Computed values

compound; space group; functional; effective mass of electrons [mₑ]
TlTiSnCl6; C2/c; r²SCAN+U+rVV10; 12.00
MgFr2H4; I4/mmm; r2SCAN; 0.42